We ran r²SCAN on the (100) facet of Cs2CaI4 (I4/mmm) (thickness t = 9.1 Å) and found that its computed electronic band gap is 4.16 eV.
When K2Rb2CdP2 (R3m) is calculated with PET-OMat-S (machine-learned potential), the transverse elastic wave velocity in the polycrystal is 1.609 km/s and the θ_D from elastic constants is 157.5 K.
We ran r2SCAN+SOC on a Ga-for-Ge substitution in orthorhombic Cu2GeSe3 (Imm2) (1 in every 5 substituted) and found that its density of states N(E) averaged over approximately E_F ± 0.4 eV is 0.240 states/eV per atom.
We ran GFN1-xTB (tight binding) on SnPbSi4Ge6 (C2) and found that its modulus of rigidity (Hill average) is 31.91 GPa, its Young's modulus (Voigt–Reuss–Hill average) is 83.19 GPa, its maximum phonon frequency at Γ (simulation cell) is 340.6 cm-1, its ν (Hill average) is 0.303, its v_L (polycrystal) is 4.838 km/s and its transverse elastic wave velocity in the polycrystal is 2.570 km/s.
When a Ga-for-Cd substitution (next to 3 S and 1 Te) in Mg3Cd3STe5 (P3m1) (1 in every 12 substituted) is calculated with BEEF-vdW (remark: doubtful: the moment doesn't fit the electron count, so bands are partly filled on this k-mesh), the M_tot per cell is 0.556 μ_B and the largest on-site spin moment is 0.119 μ_B.
When the (110) facet of Sc3Ru2Ni (P4/mmm) (thickness t = 9.0 Å) is calculated with vdW-DF-cx, the work function Φ is 4.13 eV.
When the (110) facet of Ta3W4Cr (P4/mmm) (thickness t = 6.7 Å) is calculated with HSE, the work function Φ is 4.88 eV.
When a (11-20)-oriented film of V3PO7 (around 8 Å in thickness, indices relative to the ordered structure's axes, outermost V exchanged for Mn) is calculated with r²SCAN, the magnetization M is 0.73 μB/atom.
We ran GGA-PBEsol on a (001)-oriented film of LaAuIn (around 12 Å in thickness, indices relative to the ordered structure's axes, outermost La exchanged for Ca) and found that its work function Φ is 3.07 eV.
We ran vdW-DF3-opt1 on W2B (I4/mcm) and found that its density of states N(E) averaged over approximately E_F ± 0.4 eV is 0.556 states/eV per atom.
When the (010) facet of Pb4O2SBr2 (C2/m) (thickness t = 6.1 Å) is calculated with r²SCAN, the computed electronic band gap is 1.81 eV.
When In substituting for Al (site 7 of 8) in Al8PAs3Sb4 (Pm) (1 in 16) is calculated with r²SCAN, the unit-cell edge length a is 7.263 Å, the lattice constant b is 4.171 Å, the cell parameter along the c axis is 13.71 Å, the average distance from the impurity site to the 4 nearest atoms is 2.699 Å and the volume change per atom is 1.153 %.
When Co substituting for Cu in FeCu2Al4 (I4/mmm) (25% Co) is calculated with HSE, the density of states N(E) averaged over approximately E_F ± 0.4 eV is 0.235 states/eV per atom, the electron spin polarization in an energy window around E_F is -24.84 %, the M_tot per cell is 4.754 μ_B and the largest on-site spin moment is 2.073 μ_B.
We ran r²SCAN on a neutral K vacancy (site 1 of 2) in K3ZrTa2O9 (P-3m1) (45 atoms per supercell) and found that its density of states N(E) averaged over approximately E_F ± 0.4 eV is 0.445 states/eV per atom.
We ran r²SCAN on a neutral Rb vacancy in Rb2OsO2F4 (C2/m) (36 atoms per supercell) (remark: doubtful) and found that its M_tot per cell is 0.272 μ_B and its largest on-site spin moment is 0.156 μ_B.
We ran DFT-LDA on the (100) facet of MoPtNi2 (I4/mmm) (thickness t = 9.3 Å) and found that its work function Φ is 5.19 eV.
When a neutral Co vacancy (next to 6 Te) in Co3Te4 (R-3m) (28 atoms per supercell) is calculated with PBEsol+DMFT, the largest screened d-shell local moment in the paramagnetic phase is 0.470 μ_B and the maximum equal-time d-shell moment is 1.484 μ_B.
We ran HSE on the (010) facet of NaTmS2O8 (P2_1/m) (thickness t = 6.9 Å) and found that its magnetization M is 0.17 μB/atom.
We ran SOGGA on the (100) facet of La2FeAlO6 (I4/m) (thickness t = 8.1 Å) (remark: not the ground state) and found that its magnetization M is 0.50 μB/atom.
When Mg2Pd2Ag3Au9 (C2) is calculated with EAM (force field), the bulk modulus B is 129 GPa.
We ran r²SCAN on a neutral Sn vacancy in Cu2SnS2Se (Cm) (36 atoms per supercell) and found that its average outward displacement of the defect's nearest neighbors is -0.075 Å and its maximum host-atom displacement Δr_max is 0.200 Å.
When CdHgSeTe (Pmc2_1) is calculated with r2SCAN+SOC (remark: doubtful: it includes the strain energy of another functional's geometry), the formation energy is -0.44 eV/atom.
We ran r²SCAN on C15 LaCo2 (Fd-3m) and found that its density of states N(E) averaged over approximately E_F ± 0.4 eV is 0.945 states/eV per atom, its maximum phonon frequency at Γ (simulation cell) is 211.5 cm-1 and its largest on-site spin moment is 1.189 μ_B.
We ran GGA-PBEsol on the (110) facet of TiFe2In (P4/mmm) (thickness t = 8.5 Å) (remark: doubtful) and found that its magnetization M is 0.70 μB/atom.